Computed values

Task: estimate the r2SCAN result for La3PS2 (C2/m).
Answer: average DOS within approximately ±0.4 eV of the Fermi level 0.438 states/eV per atom

Task: estimate the HSE06 result for a neutral Ru vacancy (14-fold site) in Ta5Ru6Cu (Immm) (24-atom cell).
Answer: average DOS within approximately ±0.4 eV of the Fermi level 0.235 states/eV per atom

Task: estimate the r2SCAN result for Al substituting for Ga in AgGaSe2 (P-4m2) (1 in 8).
Answer: a-axis length 3.952 angstrom, c 6.347 angstrom, ⟨d⟩ from the doped site to its 4 NNs 2.414 angstrom and change in cell volume per atom -0.076 %

Task: estimate the LDA result for silicon at the germanium position in Sc$_{8}$Ge$_{3}$BiTe$_{4}$ (R$\bar{3}$m, No. 166) (1 in every 6 substituted).
Answer: average DOS within approximately ±0.4 eV of the Fermi level 0.290 states/eV per atom

Q: What does PBEsol give for the (010) face of scandium niobium oxide ScNbO$_{4}$ (C2/c, No. 15) (slab thickness = 10.5 Å) (remark: doubtful: the cells may differ in a second way, such as a distortion that only some of them made, so their differences needn't come from the stated change)?
A: The electron affinity is 3.28 eV.

Task: estimate the r2SCAN result for ordered KCaAs$_{0.25}$P$_{0.75}$ (I4mm, No. 107).
Answer: volume 31.9 Å3/atom

Q: What does HISS+SOC give for the (001) face of scandium zirconium nitride Sc$_{2}$Zr$_{2}$N$_{3}$ (C2/m, No. 12) (slab thickness = 16.3 Å)?
A: The calculated E$_{g}$ is 0.00 eV.

Task: estimate the r2SCAN+rVV10 result for the (11-20) surface of LiCrSe2 (R-3m) (11.0 Å film).
Answer: largest on-site spin moment 3.099 Bohr magnetons